Formula	Case	Functional	Remark	C_Q(²H) [MHz]	Quadrupolar asymmetry parameter η$_Q$
amorphous In-Ga oxide (In:Ga = 1:5)	H atom (neighbours In at 1.76 Å (which has 4 O); nearest O at 2.58 and 2.61 Å) at interstitial H (charge -1; as H on metal; nearest metals In at 1.8 Å, Ga at 2.5 Å, Ga at 2.7 Å, Ga at 2.9 Å and Ga at 3.0 Å)	LAK on r²SCAN geometries	such values missed their lab check, which had only other elements; a learned potential made the glass; usually not the lowest form at this charge	0.053	0.12